DFT results

| Compound | Symmetry | Method | Remark | Energy relative to the F-43m phase [meV per atom] |
|---|---|---|---|---|
| CuGaAl | I4mm | r2SCAN meta-GGA | doubtful: two programs disagree under PBEsol | 146.6 |
| AuInSn | P6$_{3}$mc | HSE06 hybrid DFT | doubtful: it includes the strain energy of another functional's geometry | 65.10 |
| ZrPtGe | P6$_{3}$mc | LDA+SOC | doubtful: it includes the strain energy of another functional's geometry | 36.16 |
| HfAuAl | P-6m2 | DFT-LDA | doubtful: it includes the strain energy of another functional's geometry | -34.21 |